First-principles data

| Compound | System | Theory | Remark | Result |
|---|---|---|---|---|
| amorphous In-Ga-Zn oxide (In:Ga:Zn = 1:1:2) | O atom (bonded to 1 Ga and 3 Zn; 3.01 Å from the defect) at an O vacancy holding two H (charge +2; as one H on metal and a hydroxyl; the missing O was bonded to 1 In, 1 Ga and 2 Zn; nearest metals Zn at 2.0 Å, Zn at 2.0 Å, In at 2.2 Å, Ga at 2.4 Å and Zn at 3.4 Å) | r²SCAN | such values missed their lab check; a learned potential made the glass | ¹⁷O quadrupole coupling constant (C_Q) 3.40 MHz; quadrupolar asymmetry parameter ηQ 0.69 |
| a-GaZnO (Ga:Zn = 5:1) | O atom (bonded to 3 Ga; 3.03 Å from the defect) at interstitial H (charge -1; as a hydroxyl; nearest metals Ga at 2.3 Å, Ga at 2.4 Å, Ga at 2.6 Å, Zn at 2.7 Å and Ga at 3.1 Å) | HSE06 on r²SCAN geometries | such values missed their lab check; a learned potential made the glass; metals trap two of the electrons | ¹⁷O quadrupole coupling constant (C_Q) 5.17 MHz |
| amorphous indium gallium zinc oxide with an atomic ratio of In:Ga:Zn = 2:1:3 | O atom (bonded to 2 Ga and 1 Zn; 3.94 Å from the defect) at an O vacancy holding one H (charge -1; as H on metal; the missing O was bonded to 2 In and 2 Zn; nearest metals Zn at 1.5 Å, In at 1.7 Å, Zn at 2.1 Å, In at 2.5 Å and In at 3.5 Å) | HSE06 on r²SCAN geometries | such values missed their lab check; a learned potential made the glass; it may ionize in a larger cell; metals trap two of the electrons, and in HSE06 such forms are almost never as stable as charge +1 | ¹⁷O quadrupole coupling constant (C_Q) 5.58 MHz |
| a-InGaZnO4 (low density, 5.53 g/cc) | O atom (bonded to 2 In and 1 Ga; 3.90 Å from the defect) at interstitial H (charge -1; as H on metal; nearest metals Ga at 1.5 Å, Ga at 2.7 Å, Ga at 2.8 Å, Ga at 3.2 Å and Zn at 3.3 Å) | LAK on r²SCAN geometries | such values missed their lab check; a learned potential made the glass; usually not the lowest form at this charge; includes a lasting rearrangement of the glass | ¹⁷O quadrupole coupling constant (C_Q) 5.06 MHz |
| amorphous In-Ga oxide (In:Ga = 2:1) | O atom (bonded to 3 In; to 3 In and 1 Ga without the defect; 2.35 Å from the defect) at an O vacancy (charge +2; the missing O was bonded to 2 In and 1 Ga; nearest metals Ga at 2.0 Å, In at 2.2 Å, In at 2.6 Å, In at 3.0 Å and Ga at 3.4 Å) | LAK on r²SCAN geometries | such values missed their lab check; a learned potential made the glass | ¹⁷O quadrupole coupling constant (C_Q) 2.24 MHz |
| amorphous In-Zn oxide (In:Zn = 1:2) | O atom (bonded to 3 Zn; to 1 In and 3 Zn without the defect; 1.61 Å from the defect) at interstitial H (charge +1; as a hydroxyl; nearest metals Zn at 2.2 Å, In at 2.5 Å, In at 2.7 Å, Zn at 2.8 Å and Zn at 2.9 Å) | LAK on r²SCAN geometries | such values missed their lab check; a learned potential made the glass | ¹⁷O quadrupole coupling constant (C_Q) 2.48 MHz |
| amorphous indium gallium zinc oxide with an atomic ratio of In:Ga:Zn = 4:1:1 | O atom (bonded to 2 In and 1 Ga; 3.45 Å from the defect) at interstitial H (charge -1; as H on metal; nearest metals Ga at 1.6 Å, In at 2.8 Å, In at 3.1 Å, In at 3.3 Å and Ga at 3.3 Å) | HSE06 on r²SCAN geometries | such values missed their lab check; a learned potential made the glass; usually not the lowest form at this charge | ¹⁷O quadrupole coupling constant (C_Q) 5.68 MHz |
| amorphous indium gallium zinc oxide with an atomic ratio of In:Ga:Zn = 2:1:1 | O atom (bonded to 3 In and 1 Ga; 3.37 Å from the defect) at an O vacancy with one H 2.3 Å away (charge -1; as H on metal; the missing O was bonded to 1 In, 1 Ga and 1 Zn; the metals nearest to the vacant site are Ga at 1.6 Å, In at 1.8 Å, Zn at 2.6 Å, Zn at 2.9 Å and Ga at 3.4 Å) | LAK on r²SCAN geometries | such values missed their lab check; a learned potential made the glass; metals trap two of the electrons, and in HSE06 such forms are almost never as stable as charge +1 | ¹⁷O quadrupole coupling constant (C_Q) -2.19 MHz |
| amorphous Ga-Zn oxide (Ga:Zn = 1:5) | O atom (bonded to 1 Ga and 2 Zn; 3.15 Å from the defect) at an O vacancy holding one H (charge +1; as H on metal; the missing O was bonded to 4 Zn; nearest metals Zn at 1.6 Å, Zn at 2.0 Å, Zn at 2.1 Å, Zn at 2.9 Å and Zn at 3.5 Å) | HSE06 on r²SCAN geometries | such values missed their lab check; a learned potential made the glass | ¹⁷O quadrupole coupling constant (C_Q) 5.31 MHz |
| amorphous In-Ga oxide (In:Ga = 1:2) | O atom (bonded to 3 Ga; 2.18 Å from the defect) at an O vacancy holding two H (charge +2; as one H on metal and a hydroxyl; the missing O was bonded to 3 Ga; nearest metals Ga at 1.8 Å, Ga at 2.3 Å, Ga at 2.7 Å, Ga at 3.0 Å and Ga at 3.0 Å) | HSE06 on r²SCAN geometries | such values missed their lab check; a learned potential made the glass | ¹⁷O quadrupole coupling constant (C_Q) 4.47 MHz |
| a-GaZnO (Ga:Zn = 1:1) | O atom (bonded to 3 Ga; 3.76 Å from the defect) at an O vacancy (charge +2; the missing O was bonded to 1 Ga and 2 Zn; nearest metals Ga at 2.3 Å, Zn at 2.4 Å, Zn at 2.9 Å, Ga at 2.9 Å and Ga at 3.1 Å) | LAK on r²SCAN geometries | such values missed their lab check; a learned potential made the glass | ¹⁷O quadrupole coupling constant (C_Q) 5.91 MHz |
| amorphous In-Ga-Zn oxide (In:Ga:Zn = 3:1:1) | O atom (bonded to 1 In, 2 Ga and 1 Zn; 3.99 Å from the defect) at interstitial H (charge -1; as a hydroxyl; nearest metals Zn at 2.3 Å, In at 2.4 Å, In at 2.5 Å, In at 3.0 Å and In at 3.2 Å) | r²SCAN | such values missed their lab check; a learned potential made the glass; it may ionize in a larger cell; metals trap two of the electrons, and in HSE06 such forms are almost never as stable as charge +1 | ¹⁷O quadrupole coupling constant (C_Q) 3.48 MHz; quadrupolar asymmetry parameter ηQ 0.88 |
| amorphous indium gallium zinc oxide with an atomic ratio of In:Ga:Zn = 1:4:1 | O atom (bonded to 3 In; 2.68 Å from the defect) at interstitial H (charge -1; as H on metal; nearest metals In at 1.7 Å, Ga at 2.6 Å, In at 2.7 Å, Ga at 2.8 Å and Zn at 2.8 Å) | HSE06 on r²SCAN geometries | such values missed their lab check; a learned potential made the glass; usually not the lowest form at this charge; the sign means little, as η is near 1 | ¹⁷O quadrupole coupling constant (C_Q) 3.27 MHz |
| amorphous In-Ga-Zn oxide (In:Ga:Zn = 3:2:1) | O atom (bonded to 3 In and 1 Zn; 3.17 Å from the defect) at an O vacancy holding one H (charge +1; as H on metal; the missing O was bonded to 2 In and 1 Ga; nearest metals Ga at 1.8 Å, In at 2.2 Å, In at 2.3 Å, In at 3.6 Å and Ga at 3.7 Å) | r²SCAN | such values missed their lab check; a learned potential made the glass | ¹⁷O quadrupole coupling constant (C_Q) -3.43 MHz; quadrupolar asymmetry parameter ηQ 0.75 |
| amorphous indium gallium zinc oxide with an atomic ratio of In:Ga:Zn = 2:3:1 | O atom (bonded to 1 In and 2 Ga at 1.88 to 2.23 Å), defect-free, quenched sample 8 | LAK on r²SCAN geometries | such values missed their lab check; a learned potential made the glass | ¹⁷O quadrupole coupling constant (C_Q) 4.58 MHz |
| a-GaZnO (Ga:Zn = 2:1) | O atom (bonded to 2 Ga and 1 Zn at 1.84 to 1.94 Å) (the highest in coupling of 3 such), defect-free, quenched sample 5 | LAK on r²SCAN geometries | such values missed their lab check; a learned potential made the glass | ¹⁷O quadrupole coupling constant (C_Q) 5.39 MHz |